r²SCAN+rVV10 gives monolayer Al2Se2Te in the α-In2Se3 structure with atomic sequence Se–Al–Te–Al–Se from bottom to top (in a form with sixfold metals and the middle anion centred (AbCaB), on its own relaxed lattice) (remark: not checked against measurements; the gap closes away from the polar form, so it's sensitive to the k-mesh) an E − E_polar of 46.16 meV per 5-atom cell.

r²SCAN predicts that an α-In2Se3-type monolayer of Ga2Te3 (in a form with one fourfold metal, as in the polar form, but sheared, on its own relaxed lattice) (remark: not checked against measurements; the gap closes away from the polar form, so it's sensitive to the k-mesh; the polar form is unstable) has an E − E_polar of -5.16 meV per 5-atom cell.

r²SCAN gives monolayer Al2SeTe2 in the α-In2Se3 structure with atomic sequence Te–Al–Se–Al–Te from bottom to top (in a form that is polar, but stacked as AbBaC, on the polar form's lattice) (remark: not checked against measurements) an E − E_polar of 14.21 meV per 5-atom cell.

LDA gives an α-In2Se3-type monolayer of GaInS2Se with S-Ga-Se-In-S stacking from the bottom (relative to the polar form with its fourfold metal at the bottom, AbCaB form (both metals sixfold, middle anion centred), on the polar lattice) (remark: not checked against measurements) an E − E_polar of 239.34 meV per 5-atom cell.

PBEsol gives an α-In2Se3-type monolayer of In2S3 (at +1% biaxial strain, in a form with sixfold metals and the middle anion off-centre, on the polar form's lattice) (remark: not checked against measurements) an E − E_polar of 0.86 meV per 5-atom cell.

PBEsol predicts that an α-In2Se3-type monolayer of Al2SSe2 (Se-Al-S-Al-Se from the bottom) (in a form that is polar, but stacked as AbBaC, on the polar form's lattice) (remark: not checked against measurements) has an E − E_polar of 9.52 meV per 5-atom cell.

PBEsol predicts that an α-In2Se3-type Al2Te3 monolayer (in a form with sixfold metals and the middle anion off-centre, on the polar form's lattice) (remark: not checked against measurements; the gap closes away from the polar form, so it's sensitive to the k-mesh) has an E − E_polar of 38.91 meV per 5-atom cell.

r²SCAN predicts that GaInSe3 quintuple layer of α-In2Se3 type (Se-In-Se-Ga-Se from the top) (relative to the polar form with its fourfold metal at the bottom, AbCaB form (both metals sixfold, middle anion centred), on the polar lattice) (remark: not checked against measurements) has an E − E_polar of 591.40 meV per 5-atom cell.

LDA predicts that ML α-In2Se3 (at +2% biaxial strain, in a form with sixfold metals and the middle anion off-centre, on the polar form's lattice) (remark: not checked against measurements) has an E − E_polar of 33.31 meV per 5-atom cell.

r²SCAN+rVV10 gives AlInSe3 quintuple layer of α-In2Se3 type (Se-In-Se-Al-Se from the top) (the polar form is the one with its fourfold metal below, lowest form kept from a search in a 1×1 cell, on the polar form's lattice, space group P3m1) (remark: not checked against measurements; only roughly relaxed, and may have returned to the polar or another known form) an E − E_polar of -3.00 meV per 5-atom cell, an unsigned electrostatic potential step across it of 1.54 V and a vertical distance between the topmost and bottommost atoms of 6.44 Å.

HSE06 on r²SCAN+rVV10 geometries gives an α-In2Se3-type Al2O3 monolayer (AbCaB form, metals in octahedral sites and middle anion centred, fixed polar-phase cell) (remark: not checked against measurements) an E − E_polar of 25.64 meV per 5-atom cell.

r²SCAN+rVV10 predicts that AlInS3 quintuple layer of α-In2Se3 type (S-In-S-Al-S from the top) (AbCaB phase, octahedral–octahedral, middle anion central, independently optimized lattice, zero at the polar form with the fourfold cation beneath) (remark: not checked against measurements) has an E − E_polar of 258.31 meV per 5-atom cell.

HSE06 on r²SCAN+rVV10 geometries predicts that an α-In2Se3-type monolayer of GaInS3 (S-Ga-S-In-S from the bottom) (the polar form is the one with its fourfold metal below, in the reversed form with its fourfold metal above, on the polar form's lattice) (remark: not checked against measurements) has an E − E_polar of 514.90 meV per 5-atom cell and a ΔV (vacuum above minus vacuum below) of 1.428 V.

PBEsol gives an α-In2Se3-type monolayer of AlGaS2Se with S-Al-Se-Ga-S stacking from the bottom (the polar form is the one with its fourfold metal below, in a form with sixfold metals and the middle anion off-centre, on its own relaxed lattice) (remark: not checked against measurements) an E − E_polar of -223.60 meV per 5-atom cell.

LDA predicts that monolayer Ga2Se2Te in the α-In2Se3 structure with atomic sequence Se–Ga–Te–Ga–Se from bottom to top (in a form with sixfold metals and the middle anion centred (AbCaB), on its own relaxed lattice) (remark: not checked against measurements; rough, as the gap is nearly or fully closed; the gap closes away from the polar form, so it's sensitive to the k-mesh; the polar form is unstable) has an E − E_polar of -10.53 meV per 5-atom cell.